Calculated properties

Task: estimate the RPBE//rev-vdW-DF2 result for MoCl5 adsorbed on Mo(321) precovered with 10.8 NH per nm² (1.11 nm² cell) (remark: the same calculation in rev-vdW-DF2 missed its lab check on clean surfaces; the layer rearranges into a higher form than its reference, and a lower one may exist; an adsorbed state may be short-lived; it may split as it lands).
Answer: change in adsorption energy from the clean surface (positive if weaker) 3.55 eV

Q: What does transition-state theory on HSE06-D3(BJ)//r²SCAN+rVV10 give for the reaction O-H* + O-Ti(NMe2)3* → (O)2Ti(NMe2)2* + HNMe2 (later ligand exchange; following O-H* + Ti(NMe2)4 → O-Ti(NMe2)3* + HNMe2; the grafted Ti is bonded to one O and one OH of the surface) on hydroxylated hexagonal La$_{2}$O$_{3}$(0001) at a coverage of 10.0 OH per nm² (1.20 nm² supercell) (remark: r2SCAN+rVV10 missed its lab check on barriers)?
A: The log10 of the rate constant of crossing the barrier in s⁻¹ (100 °C) is 10.6, the log10 of the rate constant of crossing the barrier in s⁻¹ (200 °C) is 11.1, the log10 of the rate constant of crossing the barrier in s⁻¹ (300 °C) is 11.4 and the log10 of the rate constant of crossing the barrier in s⁻¹ (400 °C) is 11.6.

Q: What does RPBE give for a normal Si-O bond close to the Si(001)/HfSiO$_{4}$ interface (0.1 Å into the Si from interface 1, the upper (001) face of Si against HfSiO4, total charge 0, reaction: among the atoms of Si-O + H2O, a step that breaks O-H and forms Si-O and O-H) (remark: one path at one site in one model; not checked against measurements)?
A: The reaction energy (final less initial state) is 1.09 eV.

Q: What does DFT (PBEsol) give for the band of the N-H stretch of hydrogen-bonded NH2 bonded to Hf and Si (the lower in wavenumber of 2 such; one mode per cell) at the reacting site after the step N-HfCl3* + NH3 → N-HfCl2(NH2)* + HCl (earlier: HfCl4 binds at N-H and loses Cl as HCl) on β-Si$_{3}$N$_{4}$(0001) functionalized with NH$_{2}$ at 6.0/nm² and NH at 6.0/nm² (1.5 nm² surface cell) (remark: the product may have lower forms)?
A: The mean length of the stretching bonds is 1.052 Å.

Task: estimate the binary-encounter-Bethe (BEB) theory on Hartree-Fock orbitals with an ωB97M-V threshold result for gaseous Co(C2Me2)(CO)2(NO) (name: (2-butyne)dicarbonyl(nitrosyl)cobalt) (remark: not checked against measurements; its ionization threshold is unsure; spin-contaminated).
Answer: total electron-impact ionization cross section at 8 eV 0.0774 Å², total electron-impact ionization cross section at 10 eV 0.533 Å², total electron-impact ionization cross section at 12 eV 1.08 Å², total electron-impact ionization cross section at 15 eV 2.15 Å², total electron-impact ionization cross section at 20 eV 4.86 Å² and total electron-impact ionization cross section at 30 eV 10.7 Å²

Task: estimate the hybrid DFT (HSE06) result for an In vacancy near the interface of pseudomorphic In0.5Ga0.5As on InP(001) (0.8 Å into the InP from interface 1, at a site bonded to 2 As + 2 P, Fermi level at the VBM of In0.5Ga0.5As, against tetragonal In) (remark: one site in one model; the defect moves or rebonds away from this site; a hybrid's energy for a metal is a doubtful reference; not checked against measurements).
Answer: formation energy (charge +3) 3.04 eV, formation energy (charge +2) 3.25 eV and formation energy (charge 0) 3.70 eV

Q: What does rev-vdW-DF2//r²SCAN+rVV10 give for the removal of one surface atom as SiF2(g) on Si(111), with one F on each top Si atom, after adsorbing 10.4 F per nm² (1.15 nm² cell) (remark: not checked against measurements; a rebuilt layer, which a real surface needn't reach; an upper bound)?
A: The removal energy (at the easiest site found, with any ligands taken from the surface) is 1.36 eV.

Q: What does transition-state theory on PBEsol give for one Mo adatom on 0.25 ML Cl/Pt(111) (remark: not checked against measurements; a lower route may have been missed; it has partly or wholly broken a bond of the surface; the clean slab's structure differs between functionals; the added element's arrangement is assumed; the prefactor is assumed, and may be tenfold off)?
A: The rate per path of hopping in the easiest direction (25 °C) is 41000 s⁻¹, the rate per path of hopping in the easiest direction (100 °C) is 2.3e+06 s⁻¹, the rate per path of hopping in the easiest direction (250 °C) is 2.4e+08 s⁻¹ and the rate per path of hopping in the easiest direction (400 °C) is 3.3e+09 s⁻¹.

Task: estimate the HISS result for interstitial F in bixbyite In2O3 (Ia-3) (net spin 2 μB at charge +1 and 1 μB at charge 0) (remark: the same atoms are lower as another defect; from an extrapolated curve; such barriers missed their lab check, and real ones can be far lower).
Answer: Marcus capture barrier (electron capture at charge +1) 0.62 eV

Task: estimate the optB88-vdW//rev-vdW-DF2 result for CH$_{2}$NH$_{2}$* → CHNH$_{2}$* + H* over the clean Al-terminated D023-ZrAl$_{3}$(110) surface (remark: not checked against measurements).
Answer: reaction energy (each species adsorbed separately) 0.89 eV

Q: What does rev-vdW-DF2 on r²SCAN+rVV10 geometries give for the reaction Si-C + HBr → Si-Br + H-C of one molecule with one Si-C bond in amorphous SiC:H with a hydrogen content of 42 at.% (simulation cell Si$_{40}$C$_{44}$H$_{60}$) (at a representative 1.92 Å Si–C bond, with the attacked Si coordinated by 4 C, and the leaving C by 2 H and 2 Si at 103°, 109° and 120° to that bond) (remark: not checked against measurements; the glass is a bond-switching model)?
A: The energy of the molecule beside the bond before it reacts (relative to the free gas and the empty glass) is 3.03 eV.

Task: estimate the r²SCAN ΔSCF on r²SCAN+rVV10 geometries result for a W atom (bonded to 6 F) of intact adsorbed WF6 on adsorbate-free W(110) (areal coverage of 0.88 per square nanometer) (remark: not checked against measurements; at best metastable, as a reacted form is lower; less sure for a transition metal in a compound).
Answer: core-level W 4f7/2 binding-energy shift (relative to W bonded to 6 F in gaseous WF6, after adding the adsorbate-free surface's work function) -6.82 eV, initial-state part of the W 4f7/2 shift (relative to W bonded to 6 F in gaseous WF6, after adding the adsorbate-free surface's work function) -2.18 eV and final-state (screening) part of the W 4f7/2 shift (relative to W bonded to 6 F in gaseous WF6, after adding the adsorbate-free surface's work function) -4.64 eV

Q: What does LAK on r²SCAN geometries give for a Zn atom (neighbours O at 1.90, 1.92 and 1.93 Å; nearest metal Ga at 3.20 Å; 2.56 Å from the defect) at an O vacancy holding one H (charge 0; as H on metal; the missing O was bonded to 2 Ga and 2 Zn; nearest metals Zn at 1.8 Å, Ga at 2.1 Å, Zn at 2.6 Å, Ga at 2.8 Å and Zn at 3.1 Å) in amorphous Ga-Zn oxide (Ga:Zn = 1:1) (remark: not checked against measurements; a learned potential made the glass; it may ionize in a larger cell; the isotropic part lacks core polarization; this form is never the stable one in HSE06)?
A: The isotropic ⁶⁷Zn hyperfine coupling is 81.9 MHz, the principal ⁶⁷Zn hyperfine value (smallest in size) is 80.9 MHz, the principal ⁶⁷Zn hyperfine value (middle in size) is 81.0 MHz and the principal ⁶⁷Zn hyperfine value (largest in size) is 83.7 MHz.

Q: What does DD-r²SCAN give for substitutional antimony on the yttrium site in cubic Y$_{2}$O$_{3}$ (Y sublattice position coordinated by 6 O atoms, mean separation 2.28 Å, total spin magnetization 0 μB (charge state 0), 1 μB (charge state -1), metastable state of the -1 defect) (remark: one charge is never the lowest (negative U); such values missed their lab check)?
A: The vertical photoionization energy (electron release from charge -1) is 3.30 eV.

Q: What does HSE06-D3(BJ)//r²SCAN+rVV10 give for the etch step *TiF2 + HF(g) → *TiF2-F + H (on 1 O) (HF splitting its H-F bond) on fluorinated anatase TiO$_{2}$(101) surface with terminal and bridging F densities of 5.2 and 5.2 nm⁻² (cell area 1.16 nm²)?
A: The computed gap of the thin slab with its surface states (before the step) is 4.07 eV, the highest occupied level of the slab (before the step, relative to vacuum) is -10.55 eV, the lowest unoccupied level of the slab (before the step, relative to vacuum) is -6.48 eV, the computed gap of the thin slab with its surface states (at the transition state) is 4.06 eV and the computed gap of the thin slab with its surface states (with the products adsorbed) is 4.06 eV.

Task: estimate the r²SCAN+rVV10//rev-vdW-DF2 result for the reaction Ni(tmeda)Cl2* → Ni(tmeda)Cl* + Cl* on Ni/Si-terminated NiSi(111) precovered with 5.2 Cl per nm² (1.54 nm² cell, tmeda: tetramethylethylenediamine) (remark: the same calculation in rev-vdW-DF2 missed its lab check on clean surfaces' barriers; the layer rearranges into a higher form than its reference, and a lower one may exist; the search may have missed a lower arrangement of the layer; may be bound too weakly, as this method favours another spin; the top lies below the separated reactants or products).
Answer: activation barrier from the adsorbed reactant -0.14 eV

Task: estimate the DFT (PBEsol) result for a zinc–vacancy defect pair ($\mathrm{Zn_{Ca}}$–$\mathrm{v_{Ca}}$) in α-CaF$_{2}$ (in the lowest-lying minimum on its diffusion path) (remark: a rival form or path lies close; not checked against measurements).
Answer: relaxation volume (charge -2, Fermi level at the valence band top) 10.9 Å³ and relaxation volume (charge -2, Fermi level at the conduction band bottom) -10.7 Å³

Q: What does HISS give for V_Ga near the interface of SiO$_{2}$ on polar Al$_{0.25}$Ga$_{0.75}$N surfaces (3.2 Å from interface 1 toward the Al$_{0.25}$Ga$_{0.75}$N bulk, metal-polar (0001) Al$_{0.25}$Ga$_{0.75}$N/SiO$_{2}$ boundary, bonds to 4 N) (remark: one site in one model; the same calculation in HSE06 missed its lab check)?
A: The transition level above valence band of Al0.25Ga0.75N (0/-1) is 2.03 eV and the transition level above valence band of Al0.25Ga0.75N (-1/-2) is 2.44 eV.

Q: What does r²SCAN on r²SCAN+rVV10 geometries give for a surface Cu atom (bonded to 9 Cu, and to Si of the adsorbate; level with the adsorbate-free surface's top heavy atom; one of 2 alike) beside the adsorbed product of the step SiH3(NiPr2) → SiH3* + NiPr2* on adsorbate-free Cu(111) (areal coverage of 1.14 per square nanometer) (remark: the product may have lower forms)?
A: The Bader charge of Cu (ground state) is -0.04 e and the Bader charge of Cu (with the core hole, counting its charge) is 0.46 e.

Task: estimate the binary-encounter-Bethe (BEB) theory on G0W0 levels//ωB97X-D3(BJ) result for gaseous SiHF (name: fluorosilylene) (remark: not checked against measurements).
Answer: electron energy at the peak of the ionization cross section 74 eV

Q: What does r²SCAN+rVV10 give for the reaction Si-C + HBr → Si-Br + H-C of one molecule with one Si-C bond in amorphous SiOCN with 11% H (modelled as Si40O40N18C10H14) (at one 1.86 Å bond picked as typical, with the attacked Si bonded to 2 O, 1 N and 1 C, and the leaving C to 2 H and 2 Si at angles of 109°, 110° and 112° to the bond) (remark: not checked against measurements; the glass is a bond-switching model)?
A: The energy of the molecule beside the bond before it reacts (relative to the free gas and the empty glass) is -0.59 eV.

Q: What does PBEsol at r²SCAN's lattice give for B on C's site next to interstitial F in 4H-SiC (P63mc) (4H polytype, charge +2, Cs symmetry)?
A: The bond length B-F (at the defect) is 1.405 Å.

Q: What does DFT (r2SCAN) give for the (100) surface of Si2N2O (Cmc21) (sinoite structure, axes c < b < a, 17.8 Å slab, relaxed in the 1×1 cell, a cut that shares one atomic plane's atoms between the two sides, with O outermost on both sides, for the Si atom 1.21 Å below the outermost atom) (remark: may depend on the slab's thickness; the clean faces are a reconstruction, which may need heat to form; the slab may have begun to change phase, so it may depend on the thickness)?
A: The outward displacement from the bulk site is -0.22 Å, the lateral displacement from the bulk site is 0.47 Å, the Bader charge is 3.11 e and the shortest Si-O distance is 1.706 Å.

Task: estimate the HSE06 on r²SCAN geometries result for an In atom (bonded to 6 O; 2.18 Å from the defect) at an O vacancy holding one H (charge +1; as H on metal; the missing O was bonded to 2 In and 2 Zn; nearest metals Zn at 1.9 Å, In at 2.1 Å, In at 2.2 Å, Zn at 2.7 Å and Zn at 3.4 Å) in amorphous In-Zn oxide (In:Zn = 1:2) (remark: such values missed their lab check, which had only other elements; a learned potential made the glass; includes a lasting rearrangement of the glass).
Answer: quadrupole coupling C_Q of ¹¹⁵In 177 MHz